According to DFT (PBEsol), V2MnPd8 (C2/m) (remark: doubtful) has an enthalpy of formation of -0.22 eV per atom.
According to PBEsol+DMFT, CaMnGe2O7 (C2) has a largest screened d-shell local moment in the paramagnetic phase of 2.972 μB and a maximum short-time (τ = 0) d-shell moment of 3.163 μB.
According to hybrid DFT (HSE06), a (11-20)-oriented surface of Ge4S2SeTe (R3m) (5.9 Å thick) has a γ_surf of 0.26 J/m².
According to DFT (PBEsol), a Ca-for-La substitution (8-fold site) in SrMg4La5 (P4/mmm) (site fraction 1/20) has a density of states within about 0.4 eV of the Fermi energy of 1.157 states/eV per atom.
According to r2SCAN+rVV10, a Mo-for-vanadium substitution in VZn7 (Fm-3m) (site fraction 1/4) has a substitution energy E_sub of -0.06 eV.
At the LAK level, a neutral Ba vacancy defect in BaPdTe (P63/mmc) (relative to the pure elements, supercell of 24 atoms) (remark: doubtful: it includes the strain energy of another functional's geometry) shows a defect formation enthalpy ΔH_f of 3.16 eV.
According to hybrid DFT (HSE06), a (100)-oriented surface of BaFeRhAs2 (I-4m2) (4.0 Å thick) has a maximum site-projected spin moment of 3.193 μB.
According to DFT (PBEsol), Sr2ZrTiO6 (Fm-3m) has an enthalpy of formation of -3.32 eV per atom.
At the r2SCAN+rVV10 level, Cl substituting for O (site 2 of 3) in alpha-BaZrP2O8 (C2/m) (1 in 32) shows a theoretical widest band gap in the vicinity of the Fermi level of 4.673 eV and a theoretical electronic gap between occupied and empty levels of 0.044 eV.
At the OFR2 level, a Zn-for-Mg substitution in MgCdS2 (P-4m2) (site fraction 1/8) (remark: doubtful: it includes the strain energy of another functional's geometry) shows a substitution energy E_sub of 1.29 eV.
At the DFT (r2SCAN) level, a (100)-oriented surface of Ag2Sn3Se8 (C2/m) (12.5 Å thick) shows a work function of 5.90 eV.
At the DFT (PBEsol) level, the (001) surface of CrNi2 (I4/mmm) (10.7 Å film) shows a density of states within about 0.2 eV of the Fermi energy of 1.232 states/eV per atom.
According to DFT (r2SCAN), Cd substituting for V in AgNi2VS4 (P-42m) (1 in 4) has a substitution energy E_sub of 4.43 eV.
According to DFT (r2SCAN), a (10-10)-oriented surface of PdSn (P63/mmc) (7.1 Å thick) has a density of states within about 0.2 eV of the Fermi energy of 0.441 states/eV per atom.
According to DFT (PBEsol), a (010)-oriented surface of TeO2 (tellurium dioxide) (Fdd2) (13.2 Å thick) has an E_vac − E_VBM of 6.05 eV.
According to r2SCAN+rVV10, Zr substituting for Lu in LuCuIn (P31m) (1 in 9) (remark: doubtful: it includes the strain energy of another functional's geometry) has a substitution energy E_sub of 0.49 eV.
According to r2SCAN+D3(BJ), TaSn4S5Se5 (Cm) has a lattice parameter a of 13.78 angstrom, a b of 3.679 angstrom, a unit-cell parameter c of 14.44 angstrom, a calculated density of 5.500 g cm⁻³, a nearest-neighbor distance averaged over all atoms of 2.573 angstrom and a β angle of the conventional unit cell of 93.28 °.
At the r2SCAN+rVV10 level, a Sb-for-S substitution (next to 1 Pt and 2 Zr) in ZrPt2S2Se4 (Cm) (dopant: Sb, 25%) shows a theoretical electronic gap between occupied and empty levels of 0.000 eV.
According to MS0, BaSr2IrO6 (C2/m) has a magnetic moment of 0.00 Bohr magnetons per atom.
According to MACE-MPA-0 (machine-learned potential), a neutral N vacancy (site 1 of 4) in Ga3AlN4 (Fmm2) (32-atom cell, from the pure elements) has a defect formation enthalpy ΔH_f of 3.77 eV.
At the r2SCAN+D3(BJ) level, neutral interstitial Ta in TaBSe (R-3m) (relative to the pure elements, supercell of 24 atoms) shows a defect formation enthalpy ΔH_f of 3.54 eV.
At the DFT-LDA level, a Co-for-Ni substitution in RuPt2NiAl4 (I4/mmm) (site fraction 1/4) shows a density of states within about 0.4 eV of the Fermi energy of 0.347 states/eV per atom.
According to PET-MAD-S 1.6 (machine-learned potential), an As-for-Bi substitution in Sc4BiS2 (P21/m) (site fraction 1/4) has a substitution energy E_sub of -1.10 eV.
At the rev-vdW-DF2 level, Pd5SnSe2 (I4/mmm) shows a density of states within about 0.4 eV of the Fermi energy of 0.456 states/eV per atom.